bare molybdenum(110), reaction MoOF4 → MoOF3* + F* at a full inhibitor layer of (dimethylamino)trimethylsilane (bound by SiMe3(NMe2) → SiC5H14N* + ½ H2; 2.0 per nm²), A = 1.54 nm², P = 10 Pa / transition-state theory on rev-vdW-DF2//r²SCAN+rVV10 (remark: not checked against measurements; the inhibitors move aside, over an unknown barrier; with estimated vibrations) / Arrhenius activation energy at 400 °C, relative to the adsorbed state 0.10 eV / log10 of the surface reaction rate constant relative to the adsorbed state, k in s⁻¹, T = 400 °C 12.5 / log10 of the reverse rate constant in s⁻¹ at 400 °C 12.0 / log10 of forward reaction events per site per second at 400 °C, disregarding the reverse reaction 4.2
bare tungsten(110), reaction [S]* + Hf(NEtMe)4 → NEtMe* + [S]Hf(NEtMe)3* (Hf(NEtMe)4 = tetrakis(ethylmethylamido)hafnium) at a full inhibitor layer of butanethiol (bound by BuSH → C4H9* + S* + ½ H2; 2.7 per nm²), A = 1.48 nm², P = 10 Pa / transition-state theory on rev-vdW-DF2//r²SCAN+rVV10 (remark: not checked against measurements; an unconfirmed saddle; its electronic state is in doubt; with estimated vibrations) / log10 of the surface reaction rate constant relative to the adsorbed state, k in s⁻¹, T = 250 °C -5.7
a-InGaZnO4 obtained at a quenching rate of 3 K ps⁻¹, O atom (neighbours Ga at 1.83 Å (which has 4 O), In at 2.05 Å (5 O), In at 2.23 Å (6 O)), quenched sample no. 5, free of defects / r²SCAN (remark: not checked against measurements; a learned potential made the glass) / initial-state contribution to the O 1s binding energy shift from the average over O atoms in the defect-free film -0.28 eV
Ni single atom on free-standing 1L h-BN with a 5-7-7-5 Stone-Wales defect / r²SCAN+rVV10 (remark: not checked against measurements; the atom heals the defect) / energy barrier for penetration through the sheet from above, measured from the landing site 0.86 eV / penetration barrier from below, relative to the landing site 1.22 eV
hydroxylated wurtzite ZnO(0001), with 5.6 bridging OH per nm², surface Zn atom (bonded to 5 O; 1.1 Å below the adsorbate-free surface's top heavy atom; one of 2 alike) beside intact adsorbed MeOH, coverage 0.92 per nm² / r²SCAN ΔSCF on r²SCAN+rVV10 geometries (remark: the slab has an unscreened polarization field; the slab's own field lowers the top's lines by roughly 0.2 eV against the substrate's; a bond of the surface opens) / ΔEB(Zn 2p3/2) relative to the substrate line 0.24 eV / Zn 2p3/2 XPS shift due to initial-state effects, measured from the substrate's own peak -0.21 eV
pristine (100) surface of TiN, Si2Cl6 adsorbed, in-plane cell area 1.16 nm² / transition-state theory on r²SCAN+rVV10 (remark: not checked against measurements; the adsorbed molecule has a nearly broken bond) / Arrhenius Ea for molecular desorption at 250 °C 2.99 eV / log10 of the attempt frequency for molecular desorption in s⁻¹ at 250 °C 17.8 / log10[k_des,mol (s⁻¹)] at 150 °C -17.8 / log10[k_des,mol (s⁻¹)] at 250 °C -11.0 / log10[k_des,mol (s⁻¹)] at 350 °C -6.4 / log10[k_des,mol (s⁻¹)] at 450 °C -3.1
nitrogen vacancy near the SiO2/GaN(1-100) interface, 1.7 Å into the GaN from interface 1, total charge +2, reaction: H in the N vacancy → the vacancy + H on a nearby anion / r²SCAN (remark: one path at one site in one model; may include a change elsewhere in the stack; only H's modes are counted; not checked against measurements) / change in forward barrier height due to zero-point energy, for hydrogen -0.056 eV / ΔZPE of the forward barrier for D -0.039 eV / zero-point vibrational energy correction to the reverse activation barrier, ordinary hydrogen (¹H) -0.178 eV / ΔZPE‡_rev (D) -0.126 eV / zero-point energy correction to the reaction energy, with hydrogen 0.123 eV / ZPE correction to ΔE_rxn with D in place of H 0.087 eV
InCl3(ads) on clean Ru(0001), coverage 0.99 per nm², reacted: split into InCl (on Ru) and 2 × Cl (on Ru), 2 In-Cl bonds opened / vdW-DF2 (remark: the same calculation in r2SCAN+rVV10 missed its lab check; counts from the monomer, though the vapour can be largely dimers) / reactive chemisorption energy, gas-phase reference (negative = exothermic) -3.36 eV
a-InZnO (In:Zn = 1:3), In atom (with a share of the trapped electrons; neighbours O at 2.13, 2.15, 2.27 and 2.35 Å; nearest metal Zn at 2.70 Å; 6.16 Å from the defect) at interstitial H (charge -1; as a hydroxyl; nearest metals Zn at 2.4 Å, In at 2.5 Å, Zn at 2.6 Å, In at 2.6 Å and Zn at 2.8 Å) / HSE06 ΔSCF on r²SCAN geometries (remark: not checked against measurements; a learned potential made the glass; metals trap two of the electrons, and in HSE06 such forms are almost never as stable as charge +1; includes a lasting rearrangement of the glass; without the cell's charged background, about 0.2 eV higher per unit of positive charge) / In 3d chemical shift in binding energy, referenced to the average of all In sites in the defect-free film -0.42 eV
amorphous SiOₓ with x = 1.5 (modelled as Si44O66), reaction Si-Si + NH3 → Si-NH2 + H-Si of one molecule with one Si-Si bond, mean over 3 typical bonds / r²SCAN on r²SCAN+rVV10 geometries (remark: the same calculation in r2SCAN+rVV10 missed its lab check on reaction energies; the glass is a bond-switching model; many such bonds gave no path) / energy of the product minus that of the free molecule plus the empty glass 0.68 eV
gaseous tris(isopropylcyclopentadienyl)lanthanum (La(iPrCp)3), C atom (bonded to H, 2 C and La; C-C 1.41 Å, C-La 2.85 Å; one of 6 alike), gas phase, single molecule / r²SCAN ΔSCF on r²SCAN+rVV10 geometries (remark: its lab check passed, but lacked some of these elements) / C 1s BE (vs. E_vac, one-point calibration to experiment) 289.18 eV / C 1s binding energy shift relative to C bonded to 4 H in gas-phase CH4 -1.66 eV / initial-state contribution to the carbon 1s chemical shift from carbon with 4 bonded hydrogen neighbours in CH4 vapour 0.23 eV / final-state component ΔE_final of the C 1s shift from C bonded to 4 H in CH4 gas -1.89 eV
non-crystalline In–Ga–Zn oxide with [In]:[Ga]:[Zn] = 4:2:3, In atom (bonded to 6 O; 2.50 Å from the defect) at interstitial H (charge -1; as a hydroxyl; nearest metals In at 2.4 Å, In at 2.5 Å, Ga at 2.9 Å, Ga at 2.9 Å and In at 3.1 Å) / r²SCAN (remark: not checked against measurements; a learned potential made the glass; it may ionize in a larger cell; metals trap two of the electrons, and in HSE06 such forms are almost never as stable as charge +1; includes a lasting rearrangement of the glass; without the cell's charged background, about 0.2 eV higher per unit of positive charge; with the core hole its sign may differ) / initial-state contribution to the In 1s binding energy shift from the average over In atoms in the defect-free film -0.15 eV / defect-induced initial-state shift in the In 1s binding energy of the same atom 0.13 eV
hydroxylated m-HfO2(001) with 7.6 bridging OH groups per nm², reaction O-H* + Si2Cl6 → O-Si(SiCl3)Cl2* + HCl (first ligand exchange; SiCl3 = trichlorosilyl), in-plane supercell area 1.06 nm² / r²SCAN+rVV10 (remark: this method missed its lab check on barriers; a higher saddle may lie on the way; a lower path may exist) / activation energy from the adsorbed state 1.89 eV / apparent activation energy (TS relative to the separated reactants) -0.30 eV / reverse reaction barrier measured from an intermediate 1.75 eV / Ea,overall incl. desorption (largest energy increase from any state to a later one) 1.89 eV
decomposition of adsorbed Ni(CO)4 to adsorbed Ni(CO)3 and CO over Al/Ni-terminated NiAl(110) with 22.4 preadsorbed nickel atoms per square nanometer, slab cell with a surface area of 0.94 nm² / rev-vdW-DF2 (remark: this method missed its lab check on clean surfaces' barriers) / apparent activation energy relative to the gas-phase reactant -2.40 eV
Si(CH3)3(OCH(CH2N(CH3)2)(CH3)) adsorbed on Ni(111) / rev-vdW-DF2 (remark: this method missed its lab check) / chemisorption or physisorption energy (negative if bound) -1.45 eV / formation energy referenced to gas-phase CH4, NH3, H2O, SiH4 and H2 2.96 eV
NH-decorated oxygen vacancy close to the a-SiO2/a-InGaZnO4 interface in model 2, at a depth of 0.5 Å in amorphous InGaZnO4 from interface 1 / HISS (remark: one site in one model; a metastable level in HSE06; the glass itself may hold the carrier; the passivant doesn't stay bonded at the defect; includes a wider rearrangement of the stack; the same calculation in HSE06 missed its lab check) / defect level (+2/+1) above EV of a-InGaZnO4 0.51 eV
gas-phase reaction cyclo[C(CH(CH3)2)CH2CH2CH(CH3)CH2CH] → cyclo[C(C(CH2)(CH3))CH2CH2CH(CH3)CH2CH] + H2 / r²SCAN+rVV10//PBE0-D3(BJ) (remark: not checked against measurements) / ΔHr(T = 298 K) 106.4 kJ mol⁻¹
AlN [P63mc], ordered alloy with Y on 1 of 4 Al sites, wurtzite structure, neutral Al3YN4 cell of symmetry P3m1, Y fills whole (0001) planes, in tension along [0001], other stresses relaxed / HSE06 on r²SCAN geometries (remark: on a coarse k-mesh that may miss the band edges) / band gap at the r2SCAN peak stress (highest occupied to lowest unoccupied level, zero if the solute adds carriers) 2.58 eV
solid Mn(C5H4tBu)2, molecular crystal, space group P21/c, Z = 2 in the primitive cell / rev-vdW-DF2 (remark: this method missed its lab check on differences between like compounds; this functional's sublimation energies depend on the pseudopotentials) / electronic energy change on sublimation (no vibrational terms) 111.1 kJ mol⁻¹ / enthalpy of sublimation at 298 K, estimated as the static sublimation energy minus 2RT 106.2 kJ mol⁻¹ / cohesive energy of the crystal relative to unrelaxed molecules 118.9 kJ mol⁻¹ / negative of the monomer deformation energy in the crystal (−E_def) -7.8 kJ mol⁻¹
a-InGaO (In:Ga = 1:5), Ga atom (bonded to 4 O; 3.37 Å from the defect) at an O vacancy holding one H (charge -1; as H on metal; the missing O was bonded to 3 Ga; nearest metals Ga at 1.9 Å, Ga at 2.0 Å, Ga at 2.6 Å, Ga at 3.2 Å and Ga at 3.4 Å) / r²SCAN (remark: not checked against measurements; a learned potential made the glass; metals trap two of the electrons, and in HSE06 such forms are almost never as stable as charge +1; without the cell's charged background, about 0.2 eV higher per unit of positive charge; with the core hole its sign may differ) / initial-state contribution to the Ga 1s binding energy shift from the average over Ga atoms in the defect-free film -0.22 eV / defect-induced initial-state shift in the Ga 1s binding energy of the same atom -0.08 eV
the gas-phase dissociative electron attachment e⁻ + SiH2(NEtMe) → SiH(NEtMe) + H⁻ / ωB97M-V//ωB97X-D3(BJ) (remark: not checked against measurements) / thermodynamic energy threshold E_thr at 0 K 1.28 eV
t-phase HfO2 (P42/nmc) with 12.5% Eu (cation-site basis) and 3.12% compensating O vacancies (O-site basis), zero stress, one Hf28Eu4O62 special quasirandom structure (SQS) / GGA-PBEsol (remark: not checked against measurements; the tetragonal cell is distorted, and is tetragonal only on average; 4f levels left out) / calculated electronic band gap (counting any defect levels) 4.21 eV
a free-standing (111) film of 5 cation layers cut from polar orthorhombic (Pca21) Hf0.5Zr0.5O2, polar axis c, Hf and Zr in alternate planes, at +3% biaxial strain, with 1 × (OH⁻ added on the positive face and H⁺ added on the negative face) per 48 Å² cell / r²SCAN+rVV10 (remark: not checked against measurements) / interlayer relaxation between cation layers 1 and 2 relative to the bulk (numbered from the positive polar surface) -0.3 % / interlayer relaxation between cation layers 2 and 3 relative to the bulk (numbered from the positive polar surface) 0.0 % / interlayer relaxation between cation layers 3 and 4 relative to the bulk (numbered from the positive polar surface) 0.0 % / interlayer relaxation between cation layers 4 and 5 relative to the bulk (numbered from the positive polar surface) -0.4 %
polar orthorhombic (Pca21) ZrO2 with Gd on 6.25% of the cation sites and compensating vacancies on 1.56% of the O sites, (001) film at -1% biaxial strain, one quasi-random Zr30Gd2O63 cell, single domain, axis 1 the long one and 3 along the polarization as counted from fluorite / r²SCAN (remark: not checked against measurements) / elastic constant C11 368 GPa / elastic constant C22 386 GPa / elastic constant C33 400 GPa / elastic constant C23 141 GPa / elastic constant C13 121 GPa / elastic constant C12 164 GPa